{"formula": "4H-SiC", "case": "magnesium–aluminum complex (MgSi–AlSi), 4H polytype, charge 0, spin 3/2, on the hexagonal site of Si and the quasi-cubic site of Si, about Cs symmetry, nucleus: Si with 4 C at 1.86 to 1.89 Å, 3.69 Å from the atom with the most spin, mean of 2 alike", "xc": "r²SCAN on HSE06 geometries", "integrated spin magnetization in the atom's Voronoi volume [electrons]": 0.002}
{"formula": "amorphous In-Ga-Zn oxide (In:Ga:Zn = 10:1:1)", "case": "O atom (bonded to 4 In at 2.18 to 2.26 Å), defect-free, quenched sample 5", "xc": "DFT (r2SCAN)", "remark": "such values missed their lab check; a learned potential made the glass", "oxygen-17 quadrupolar coupling C_Q [MHz]": 2.95, "EFG asymmetry parameter η": 0.33}
{"formula": "AlMo3", "sg": "Pm-3n", "case": "vacancy-mediated migration of beryllium, starting from Be_Mo + V_Mo, lowest-energy pair with Be moved to the Al site", "xc": "RPBE on r²SCAN geometries", "remark": "not checked against measurements; an upper bound; activation energies built on it missed their lab check", "migration energy for three-dimensional diffusion [eV]": 2.57, "E_saddle,max (solute hops) − E_min (solute–vacancy pair) [eV]": 2.00}
{"formula": "amorphous In-Ga-Zn oxide (In:Ga:Zn = 3:2:1)", "case": "O atom (bonded to 1 In, 1 Ga and 1 Zn; 3.71 Å from the defect) at interstitial H (charge -1; as H on metal; nearest metals In at 1.8 Å, Ga at 1.9 Å, Ga at 2.3 Å, In at 2.6 Å and Ga at 3.7 Å)", "xc": "HSE06 on r²SCAN geometries", "remark": "such values missed their lab check; a learned potential made the glass; usually not the lowest form at this charge; includes a lasting rearrangement of the glass", "oxygen-17 quadrupolar coupling C_Q [MHz]": 2.40}
{"formula": "a-SiO2 with 4.1 surface OH sites per nm²", "case": "band of the Si-O stretch of O bonded to Ru and Si (mixed with the Si-O stretch of OH bonded to Si; the lower in wavenumber of 2 such; one mode per cell) at the reacting site after the step O-H* + O-Ru(C5H5)* → (O)2Ru* + CpH (earlier: RuCp2 binds at O-H and loses Cp as CpH), cell area 1.5 nm²", "xc": "DFT (PBEsol)", "remark": "not checked against measurements; one small patch, and a learned potential made the glass; the product may have lower forms", "infrared intensity I⊥ (per cell, field perpendicular to the surface plane) [km/mol]": 25}
{"formula": "SiO2 on Si3N4", "case": "O vacancy (charge 0; 5.2 Å into the amorphous SiO2 from the interface; nearest its centre are Si at 1.3 Å, Si at 1.4 Å and O at 2.2 Å) in a stack", "xc": "PBEsol on HSE06 geometries", "remark": "atoms' shifts narrowly missed their lab check; one small model of the interface", "initial-state contribution to the defect-induced Si 2p binding-energy shift of an atom 1.3 Å from the defect's center [eV]": -0.06, "initial-state contribution to the defect-induced Si 2p binding-energy shift of an atom 1.4 Å from the defect's center [eV]": -0.12, "initial-state contribution to the defect-induced O 1s binding-energy shift of an atom 2.2 Å from the defect's center [eV]": 0.13, "initial-state contribution to the defect-induced O 1s binding-energy shift of an atom 2.3 Å from the defect's center [eV]": 0.05, "defect-induced initial-state O 1s binding-energy shift averaged over 2 atoms 2.4 Å from the defect center [eV]": 0.09, "initial-state contribution to the defect-induced O 1s binding-energy shift of an atom 2.6 Å from the defect's center [eV]": 0.03}
{"formula": "Pca2_1 Hf0.5Zr0.5O2(111) ferroelectric capacitor with Pt(111) electrodes under short-circuit boundary conditions", "case": "6 cation planes thick, ordered alloy, fcc Pt strained to fit the film, abrupt single-domain model, polarization counted from cubic fluorite, with 1/2 O added for each outermost cation at its top interface, polarized toward the top interface", "xc": "PBEsol on r²SCAN+rVV10 geometries", "remark": "not checked against measurements; an electrode reconstructed; the film became distorted at an interface; an electrode reconstructed in the reference capacitor; includes any change in the interface's reconstruction", "uncorrected change in energy on oxygen uptake by the stoichiometric interface, with O2 at 0 K as reference [eV per O added]": -1.55}
{"formula": "zinc-blende GeSi", "sg": "F-43m", "case": "Cd on Si's site, ordered model, charge -2, no free-carrier scattering", "xc": "r²SCAN + T-matrix and Boltzmann transport", "remark": "this method missed its lab check on dopants that give free carriers; the real, disordered material conducts heat much less well", "κ_lat(300 K) at a defect concentration of 1×10¹⁷ cm⁻³ [W/(m·K)]": 126, "κL at 300 K with 1 × 10¹⁸ defects/cm³ [W/(m·K)]": 114, "lattice thermal conductivity at 300 K for a defect concentration of 1 × 10¹⁹ cm⁻³ [W/(m·K)]": 82.6, "phonon thermal conductivity at 300 K and a defect density of 1 × 10²⁰ cm⁻³ [W/(m·K)]": 40.3, "lattice part of the thermal conductivity at 300 K with 1 × 10²¹ defects per cm³ [W/(m·K)]": 15.0}
{"formula": "polar o-phase (Pca21) Hf0.5Zr0.5O2 (101) film with 8 layers of metal ions and vacuum on both sides", "case": "polar axis: c, ordering: alternate Hf/Zr planes, surface substitution: O → NH, count on each face: 1 per 37 Å² cell", "xc": "one-shot HSE06 on r²SCAN+rVV10 orbitals and geometries", "remark": "not checked against measurements; includes the effect of the field from its faces' net charge; the bare film is only metastable; it may have no barrier to the lower form; only metastable", "reaction energy ΔE per replacement of O with NH on the pristine film, consuming NH3 and releasing H2O (negative if favourable) [eV]": 0.915}
{"formula": "wurtzite ZnO", "sg": "P63mc", "case": "sodium–sodium complex (NaZn–NaZn), charge -1, spin 1/2, about Cs symmetry, nucleus: Zn with 4 O at 1.93 to 2.00 Å, 4.59 Å from the atom with the most spin, mean of 2 alike", "xc": "PBEsol on HSE06 geometries", "remark": "another electronic state than HSE06's; the isotropic part lacks core polarization", "⁶⁷Zn isotropic hyperfine interaction A_iso [MHz]": -2.42, "⁶⁷Zn dipolar hyperfine coupling T (A∥ = a_iso + 2T) [MHz]": 0.53}
{"formula": "amorphous indium zinc oxide with an atomic In:Zn ratio of 1:1", "case": "O atom (neighbours Zn at 2.11 Å (which has 4 O), In at 2.14 Å (6 O), In at 2.23 Å (5 O), In at 2.26 Å (5 O)), no defects, quench #7", "xc": "r²SCAN ΔSCF", "remark": "not checked against measurements; a learned potential made the glass", "O 1s core-level shift (CLS) from the mean O binding energy in the pristine film [eV]": 0.25}
{"formula": "pristine β-Si3N4(0001)", "case": "C atom (bonded to H and C, and to Si of the surface) of intact adsorbed dicobalt hexacarbonyl tert-butylacetylene, θ = 0.67 nm⁻²", "xc": "PBEsol ΔSCF on r²SCAN+rVV10 geometries", "remark": "its lab check passed, but had no case like this; the surface is metastable, as it has a lower form; partly dissociated, with a bond stretched by over 18%; at best metastable, as a reacted form is lower; a bond of the surface opens", "binding energy Eb of the carbon 1s level with respect to the vacuum level of the surface without adsorbates (calibrated to one measured line) [eV]": 288.03}
{"formula": "GaN(10-10) with each uppermost Ga singly capped by F and each uppermost N by H, at 1.0 adsorbed HF per nm²", "case": "removal of one surface atom as GaF3(g), 0.99 nm² surface cell", "xc": "rev-vdW-DF2//r²SCAN+rVV10", "remark": "not checked against measurements; an upper bound", "E_rem, lowest value among the sites found, any ligands sourced from the surface [eV]": 3.87}
{"formula": "tetragonal (P42/nmc) HfO2 with Be on 3.12% of the cation sites and compensating vacancies on 1.56% of the O sites", "case": "clamped to the polar phase's (111) plane at -2% biaxial strain, in its own lowest orientation, one quasi-random Hf31BeO63 cell", "xc": "HSE06 on r²SCAN+rVV10 geometries", "remark": "not checked against measurements; the tetragonal cell is distorted, and is tetragonal only on average", "calculated band gap (counting any defect levels) [eV]": 5.9}
{"formula": "corundum (Al2O3)", "case": "arsenic-on-aluminum substitution (AsAl), spin state with total moment 0 μB for defect charge -2 and 1 μB for defect charge -3", "xc": "hybrid DFT (HSE06)", "remark": "one charge is never the lowest (negative U); from an extrapolated curve; such values missed their lab check", "energy released on relaxing charge state -3 from the equilibrium geometry of charge state -2 to its own [eV]": 2.05, "electron–phonon coupling strength (Huang–Rhys factor) in charge state -3, from the geometry of charge state -2": 47}
{"formula": "Si dangling bond with two Si and one O back bonds near the Si(001)/Al2O3 interface", "case": "0.6 Å into the Si from interface 2, the lower (001) face of Si against Al2O3, total charge 0, reaction: Si-H + HF → Si-F + H2", "xc": "HISS + transition-state theory with a kT/h prefactor", "remark": "one path at one site in one model; r2SCAN's zero-point terms may not suit the hybrids; not checked against measurements", "base-10 logarithm of the zero-point-corrected forward rate in s⁻¹ at 125 °C": 6.3, "base-10 logarithm of the zero-point-corrected forward rate in s⁻¹ at 400 °C": 9.2, "log10 of the ZPE-corrected reverse rate constant in s⁻¹ at 125 °C": -8.7, "log10 of the ZPE-corrected reverse rate constant in s⁻¹ at 400 °C": 0.3}